DFT results

Q: What does rev-vdW-DF2 give for MeOH adsorbed on Ru(0001), with a full layer of H in fcc hollows (adsorbed as the whole molecule, 0.99 per square nanometre) (remark: not checked against measurements)?
A: The adsorption energy (negative if bound) is -0.25 eV.

Task: estimate the r2SCAN+rVV10 result for the reaction Si3H8(g) + H* → SiH3* + Si2H6(g) (exchange with a surface group; the molecule's Si atom gives one of its own H atoms to the leaving group, and takes the surface's) at a surface Si atom on H-covered Si(001)-2×1, strained by +3.0% in its plane (2.51 nm² slab cell).
Answer: ZPE contribution to the surface reaction barrier E$_a$, referenced to the adsorbed reactant -0.04 eV, difference in zero-point energy between the transition state and the separated reactants -0.01 eV, zero-point vibrational energy (ZPVE) correction to the adsorption energy of the reactant before it reacts 0.03 eV and zero-point correction to ΔE$_{rxn}$, from the separated reactants to the separated products 0.00 eV

Task: estimate the PBEsol result for substitutional cadmium on the tantalum site (Cd$_\text{Ta}$) in rock-salt TaC (space group Fm$\bar{3}$m, cubic) (remark: not checked against measurements).
Answer: ΔE$_f$ at a hydrostatic volume change ΔV/V$_0$ = -1.5% 133 meV, ΔE$_f$ at a hydrostatic volume change ΔV/V$_0$ = +1.5% -134 meV, change in defect formation energy at -2% biaxial strain in the (001) plane 267 meV, change in defect formation energy at +2% biaxial strain in the (001) plane -319 meV, ΔE^f (σ ∥ [100], ε = -1%) 60 meV and ΔE^f (σ ∥ [100], ε = +1%) -69 meV

Q: What does PBEsol on r2SCAN+rVV10 geometries give for the 180-degree domain wall lying in (010) in ferroelectric Pca21 Hf$_{0.929}$La$_{0.036}$Ta$_{0.036}$O$_2$ (tetragonal pattern in antiphase across the wall, in-register polar layers, local Pbca (space group 61) arrangement, 168-site random-alloy model, one configuration only) (remark: not checked against measurements)?
A: The σ$_{DW}$ is -48 mJ/m².

Task: estimate the r2SCAN+rVV10 result for HfCl4 adsorbed on a full inhibitor layer of butylphosphonic acid (bound by BuPO3H2 + OH* → PC4H10O3* + H2O; 3.4 per nm²) on amorphous SiO2 with 4.1 OH per nm² (1.45 nm² cell) (remark: one patch of a glass that a learned potential made; the slab has a lower form).
Answer: nearest-neighbour distance from the molecule's Cl to inhibitor H 2.11 Å, nearest-neighbour distance from the molecule's Hf to inhibitor O 2.06 Å, height of the precursor's Hf relative to the undisturbed layer's topmost non-H atom -3.4 Å and adsorbate net charge from Bader analysis -0.12 e

Task: estimate the r2SCAN ΔSCF on r2SCAN+rVV10 geometries result for a surface Al atom (bonded to 3 N, and to C of the adsorbate; 0.1 Å above the adsorbate-free surface's top heavy atom) beside intact adsorbed AlMe3 on bare AlN(10-10) (coverage 1.08 per nm²) (remark: its lab check passed, but had no case like this; at best metastable, as a reacted form is lower).
Answer: Al 2p3/2 CLS relative to the substrate component 0.56 eV, Al 2p3/2 CLS in the initial-state approximation, relative to the substrate peak 0.43 eV and final-state contribution to the Al 2p3/2 core-level shift relative to the substrate peak 0.13 eV

Q: What does ωB97M-V//ωB97X-D3(BJ) give for gaseous Ni(CO)3(N2) (name: tricarbonyl(dinitrogen)nickel) (remark: not checked against measurements)?
A: The adiabatic electron affinity (anion is a weakly bound complex of fragments) is 0.77 eV and the E(neutral) − E(anion) at the optimised anion geometry (weakly bound fragments) is 1.07 eV.

Q: What does PBEsol on r2SCAN+rVV10 geometries give for a coherent rutile TiO$_2$/HfO$_2$ multilayer with periodic (100) stacking (2 and 1 cation planes in turn, stress-free, space group Pnn2, the ideal rutile cell's axes) (remark: not checked against measurements; the rutile cell can't hold a distortion that may lower it)?
A: The mean O Born charge Z* parallel to a is -2.95 e, the mean Born effective charge Z*$_{bb}$ of O is -2.96 e and the mean O Born charge Z* parallel to the c axis is -3.27 e.